DFT results

Within GGA-PBEsol, Zr_Y in AlB2-type YB₂ [P6/mmm] (on 1 of 8 sublattice sites) is found to have a substitution energy of -1.12 eV.

Ga_In (site 3 of 3) in trigonal AlInN₂ [P3m1] (on 1 of 9 sublattice sites) was studied in GGA-PBEsol, where its substitution energy equals -1.59 eV.

Sn_Mg (next to 10 Mg and 2 Pb) in hexagonal PbMg₅ [P-62m] (on 1 of 30 sublattice sites) was studied in r2SCAN meta-GGA (remark: doubtful: it includes the strain energy of another functional's geometry), where its substitution energy equals -0.17 eV.

Ge_As (next to 3 Ga and 1 In) in orthorhombic Ga₂InAs₃ [Imm2] (on 1 of 15 sublattice sites) was studied in SevenNet-0 (machine-learned potential), where its substitution energy equals 0.69 eV.

Within SevenNet-0 (machine-learned potential), N_O in α-quartz SiO₂ (on 1 of 18 sublattice sites) is found to have a substitution energy of 5.46 eV.

Within PET-OMat-S (machine-learned potential), N_C (site 1 of 4) in trigonal GeSi₄C₄Sn [P3m1] (on 1 of 12 sublattice sites) is found to have a substitution energy of 0.26 eV.

Within rSCAN, In_Ga in orthorhombic AlGaPAs [Pmm2] (on 1 of 8 sublattice sites) (remark: doubtful: it includes the strain energy of another functional's geometry) is found to have a substitution energy of 0.33 eV.

Within AM05, Br_Te (site 2 of 2) in trigonal Cd₆SSe₃Te₂ [P3m1] (on 1 of 6 sublattice sites) (remark: doubtful: it includes the strain energy of another functional's geometry) is found to have a substitution energy of 0.17 eV.

Cu substituting for Hg (site 1 of 2) in CdHg4Te5 [F222] (1 in 12) was studied in r2SCAN meta-GGA, where its substitution energy equals 0.53 eV.

Zn_Li in antifluorite Li₂O (on 1 of 16 sublattice sites) was studied in r²SCAN+D3(BJ) (remark: doubtful: it includes the strain energy of another functional's geometry), where its substitution energy equals 4.44 eV.

Within r²SCAN+D3(BJ)-ATM, Se_S (site 2 of 5) in a sheet of Zr₃Hf₂S₁₀ (on 1 of 20 sublattice sites) (remark: doubtful: it includes the strain energy of another functional's geometry) is found to have a substitution energy of 0.49 eV.

Within GGA-PBEsol, Si_P in orthorhombic HfPN₃ [Amm2] (on 1 of 6 sublattice sites) is found to have a substitution energy of -0.29 eV.